Simulation summary

| Crystal | Space group | Case | Theory | Remark | Result |
|---|---|---|---|---|---|
| Ag₂Ga₂Se₃S | C2, No. 5 | selenium vacancy, direct coordinates 0.24 0.24 0.27, Wyckoff symbol 4c | r2SCAN with HSE06 band edges | - | N_unpaired (q = +2) 0.00; N_unpaired (q = 0) 0.00; N_unpaired (q = -1) 1 |
| GeSeS | P2₁/c, No. 14 | sulfur-site fluorine | r2SCAN+rVV10 with HSE06 band edges | - | N_unpaired (q = +1) 0.00; N_unpaired (q = 0) 1; N_unpaired (q = -1) 0.00 |
| molybdic oxide-II | P2₁/m, No. 11 | lithium interstitial | r2SCAN+rVV10 with HSE06 band edges | further charges may be stable | N_unpaired (q = +1) 0.00; N_unpaired (q = 0) 1 |
| gamma-YDS | - | yttrium-site zirconium | r2SCAN with HSE06 band edges | - | N_unpaired (q = +1) 0.00; N_unpaired (q = 0) 1; N_unpaired (q = -1) 2 |
| ScInO3 | R-3 | Sn on In's site | r2SCAN with HSE06 band edges | - | N_unpaired (q = +1) 0.00; N_unpaired (q = 0) 1; N_unpaired (q = -1) 0.00 |
| BaLaAuTeSe₂ | Cmcm, No. 63 | lanthanum-site vanadium | r2SCAN+rVV10 with HSE06 band edges | further charges may be stable | N_unpaired (q = +1) 1; N_unpaired (q = 0) 2; N_unpaired (q = -1) 3 |
| defect spinel Zn₂Ti₃O₈ | - | antisite zinc on the titanium sublattice | r2SCAN with HSE06 band edges | further charges may be stable | N_unpaired (q = 0) 2; N_unpaired (q = -1) 1; N_unpaired (q = -2) 0.00 |
| Cd₃O₂S | Cc, No. 9 | oxygen interstitial | r2SCAN with HSE06 band edges | - | N_unpaired (q = +2) 2; N_unpaired (q = +1) 1; N_unpaired (q = 0) 0.00 |
| lanthanum diarsenide (LaAs₂) | P2₁/c, No. 14 | lanthanum vacancy | r2SCAN+rVV10 with HSE06 band edges | further charges may be stable | N_unpaired (q = -2) 1; N_unpaired (q = -3) 0.00 |
| Ba₄Ti₃O₁₀ | Fmm2, No. 42 | titanium vacancy, direct coordinates 0 0.14 0.49, Wyckoff symbol 8c | r2SCAN with HSE06 band edges | further charges may be stable | N_unpaired (q = +2) 0.00; N_unpaired (q = 0) 0.00; N_unpaired (q = -3) 1; N_unpaired (q = -4) 0.00 |
| zircon lutetium orthovanadate | - | oxygen vacancy | r2SCAN with HSE06 band edges | further charges may be stable | N_unpaired (q = +2) 0.00; N_unpaired (q = +1) 1; N_unpaired (q = 0) 0.00 |
| Sr2GaAlSe5 | Cmc21 | Se vacancy, site 4a at 0 0.28 0.02 | r2SCAN+rVV10 with HSE06 band edges | - | N_unpaired (q = +2) 0.00; N_unpaired (q = +1) 1; N_unpaired (q = 0) 0.00 |
| RhSnS | P2₁/c, No. 14 | sulfur-site fluorine | r2SCAN with HSE06 band edges | further charges may be stable | N_unpaired (q = 0) 1; N_unpaired (q = -1) 0.00 |
| BeCN2 | I-4m2 | Al on Be's site | r2SCAN with HSE06 band edges | - | N_unpaired (q = +1) 0.00; N_unpaired (q = 0) 1 |
| sulvanite-type copper vanadium telluride | P4̄3m, No. 215 | tellurium-site fluorine | r2SCAN+rVV10 with HSE06 band edges | - | N_unpaired (q = +1) 0.00; N_unpaired (q = 0) 1; N_unpaired (q = -1) 2 |
| 3C-silicon carbide | F4̄3m, No. 216 | aluminum interstitial | r2SCAN with HSE06 band edges | further charges may be stable | N_unpaired (q = +3) 0.00; N_unpaired (q = +2) 1 |
| GaPSeS3 | P1 | Si on Ga's site | r2SCAN with HSE06 band edges | - | N_unpaired (q = +1) 0.00; N_unpaired (q = 0) 1; N_unpaired (q = -1) 0.00 |
| Al3BC3 | P63cm | B vacancy, site 4b at 1/3 2/3 0.26 | r2SCAN with HSE06 band edges | further charges may be stable | N_unpaired (q = +3) 0.00; N_unpaired (q = +2) 1; N_unpaired (q = 0) 1; N_unpaired (q = -1) 0.00; N_unpaired (q = -2) 1; N_unpaired (q = -3) 0.00 |
| M'-type yttrium tantalate | - | yttrium interstitial | r2SCAN with HSE06 band edges | - | N_unpaired (q = +3) 0.00; N_unpaired (q = +2) 1; N_unpaired (q = +1) 0.00; N_unpaired (q = 0) 1; N_unpaired (q = -1) 0.00 |
| Er2Ge2O7 | P41212 | N on O's site, site 8b at 0.06 0.66 0.18 | r2SCAN with HSE06 band edges | - | N_unpaired (q = +3) 0.00; N_unpaired (q = +2) 1; N_unpaired (q = +1) 0.00; N_unpaired (q = 0) 1; N_unpaired (q = -1) 0.00 |
| SrLaAgSe₂S | Cmcm, No. 63 | sulfur-site nitrogen | r2SCAN+rVV10 with HSE06 band edges | further charges may be stable | N_unpaired (q = 0) 1; N_unpaired (q = -1) 0.00 |
| InSiSe₃ | P3̄1m, No. 162 | selenium vacancy | r2SCAN+rVV10 with HSE06 band edges | - | N_unpaired (q = +2) 0.00; N_unpaired (q = +1) 1; N_unpaired (q = 0) 0.00 |
| BaZn₂Si₂O₇ | Cmcm, No. 63 | silicon vacancy | r2SCAN with HSE06 band edges | - | N_unpaired (q = +2) 0.00; N_unpaired (q = +1) 1; N_unpaired (q = 0) 0.00; N_unpaired (q = -1) 1; N_unpaired (q = -2) 0.00; N_unpaired (q = -4) 0.00 |
| Y2O2Te | I4/mmm | Zr on Y's site | r2SCAN with HSE06 band edges | further charges may be stable | N_unpaired (q = +1) 0.00; N_unpaired (q = 0) 1 |
| 3R-molybdenum diselenide | - | selenium-site fluorine, site 3a: 0 0 0.25 | r2SCAN+rVV10 with HSE06 band edges | - | N_unpaired (q = +1) 0.00; N_unpaired (q = 0) 1; N_unpaired (q = -1) 0.00 |
| Li4WO5 | P-1 | interstitial W | r2SCAN with HSE06 band edges | - | N_unpaired (q = +6) 0.00; N_unpaired (q = +5) 1; N_unpaired (q = +4) 0.00; N_unpaired (q = +3) 1 |
| B3 zinc(II) oxide | - | zinc-site chromium | r2SCAN with HSE06 band edges | further charges may be stable | N_unpaired (q = +2) 2; N_unpaired (q = +1) 3 |
| Bi10O12(SeO4)3 | C2 | interstitial O | r2SCAN with HSE06 band edges | further charges may be stable | N_unpaired (q = +1) 1; N_unpaired (q = 0) 0.00; N_unpaired (q = -2) 0.00 |
| Ca₃AlP₃ | Pnma, No. 62 | phosphorus-site carbon, direct coordinates 0.04 0.25 0.35, Wyckoff symbol 4c | r2SCAN with HSE06 band edges | further charges may be stable | N_unpaired (q = 0) 1; N_unpaired (q = -1) 0.00 |
| BaAl₂Te₄ | P4/nbm, No. 125 | barium interstitial | r2SCAN+rVV10 with HSE06 band edges | further charges may be stable | N_unpaired (q = +2) 0.00; N_unpaired (q = +1) 1 |
| r-BS | R-3m | interstitial H | r2SCAN+rVV10 with HSE06 band edges | - | N_unpaired (q = +1) 0.00; N_unpaired (q = 0) 1; N_unpaired (q = -1) 0.00 |
| monocalcium aluminate-II | - | oxygen-site fluorine, Wyckoff 4e, x = 0.49, y = 0.66, z = 0.56 | r2SCAN with HSE06 band edges | - | N_unpaired (q = +1) 0.00; N_unpaired (q = 0) 1; N_unpaired (q = -1) 0.00 |